| Formula | Case | Functional | Remark | Initial-state Si 2p XPS shift produced by the defect at a single atomic site 0.0 Å from its center [eV] | Initial-state Si 2p XPS shift produced by the defect at a single atomic site 2.3 Å from its center [eV] | Defect-induced initial-state Si 2p binding-energy shift for one atom 2.4 Å from the defect center (lower-valued of 2 site types at that distance) [eV] | Defect-induced Si 2p XPS binding energy shift in the initial-state approximation for the one atom of the higher-valued of 2 types located 2.4 Å from the center of the defect [eV] | Initial-state O 1s XPS shift produced by the defect at a single atomic site 3.4 Å from its center [eV] | Initial-state Si 2p XPS shift produced by the defect at a single atomic site 3.4 Å from its center [eV] |
|---|---|---|---|---|---|---|---|---|---|
| SiO<sub>2</sub> film on the Si(110) substrate in model 2 | Si dangling bond (backed by three Si, a centre of the Pb family) (charge +1; 1.5 Å into the Si from the interface; nearest its centre are Si at 0.0 Å, Si at 2.3 Å and Si at 2.4 Å) in a stack | PBEsol on HSE06 geometries | atoms' shifts narrowly missed their lab check; one small model of the interface | 1.19 | 0.61 | 0.43 | 0.58 | 0.44 | 0.51 |